With PBEsol+SOC, we obtain for Sr_Nb in wolframite-type InNbO₄ (1/4 substitution) a net spin magnetic moment per cell of 3 μB, a highest spin moment of any atom of 0.523 μB and a maximum absolute site-resolved orbital moment m_orb of 0.002 μB. With vdW-DF-cx, we obtain for Co_Nb in Nb₂O₅ in C2/m (x_Co = 12.5%) a net spin magnetic moment per cell of 4 μB and a highest spin moment of any atom of 2.238 μB. Calculations on Cu substituting for Zn in Mg2Cd2ZnS5 in Cm (1 in 5) with r²SCAN yield a net spin magnetic moment per cell of 1 μB and a highest spin moment of any atom of 0.453 μB. With optPBE-vdW, we obtain for Bi_Se in La₂OSeF₂ in R3̄m (x_Bi = 16.7%) (remark: doubtful: the moment doesn't fit the electron count, so bands are partly filled on this k-mesh) a net spin magnetic moment per cell of 0.887 μB and a highest spin moment of any atom of 0.281 μB. With r2SCAN+rVV10, we obtain for V_F[0] (site 1 of 2) in NbS₂F₂ in P1̄ (calculated in a cell of 30 atoms) a net spin magnetic moment per cell of 1 μB and a highest spin moment of any atom of 0.531 μB. Calculations on Se_Te in Li₂MnTeO₆ in R3 (1/4 substitution) with r²SCAN yield a net spin magnetic moment per cell of 12 μB and a highest spin moment of any atom of 2.606 μB. With GGA-PBEsol, we obtain for Ge substituting for Ga (site 2 of 2) in Ag2CdZn3Ga2S8 in P1 (1 in 4) a net spin magnetic moment per cell of 0.926 μB and a highest spin moment of any atom of 0.163 μB. Calculations on Ti_Pb in rocksalt PbTe (1/16 substitution) with DD-RSH-CAM yield a net spin magnetic moment per cell of 2 μB and a highest spin moment of any atom of 1.632 μB. Calculations on Bi substituting for Se in MgTl2SiSe4 in I-42m (1 in 16) with GGA-PBEsol (remark: doubtful) yield a net spin magnetic moment per cell of 0.329 μB and a highest spin moment of any atom of 0.080 μB. Calculations on a substitutional vanadium impurity at the tin site in CdSnO₃ in Pnma (1/8 substitution) with GGA-PBEsol yield a net spin magnetic moment per cell of 0.926 μB and a highest spin moment of any atom of 0.767 μB. Calculations on V_Mg[0] in Mg₂InAl₃O₈ in C2/m (calculated in a cell of 28 atoms) with SCAN+rVV10 yield a net spin magnetic moment per cell of 2 μB and a highest spin moment of any atom of 0.480 μB. With r²SCAN, we obtain for V_F[0] (site 2 of 2) in CsH₄MnO₂F₄ in C2/c (calculated in a cell of 24 atoms) a net spin magnetic moment per cell of 9 μB and a highest spin moment of any atom of 4.426 μB.